Computed values

According to HSE06, CaMgIn [P4/nmm, tetragonal] has a D(E) averaged from about 0.4 eV below to about 0.4 eV above EF of 0.387 states/eV per atom.
At the r2SCAN level, Ta2AlC MAX phase (11-20) (6.1 Å thick layer) shows a vacuum work function of 3.76 eV.
At the PBEsol level, Bi substituting for Sn (site 2 of 2) in Sn3Si5 [I-42m] (1 in 15) (remark: doubtful) shows an energy of substitution of 0.99 eV.
According to r2SCAN, a neutral Na vacancy in FrNa2SbS4 [I-42m] (32-atom cell) has an average nearest-neighbor outward relaxation at the defect site of 0.128 angstrom and a largest displacement magnitude among host-lattice atoms of 0.159 angstrom.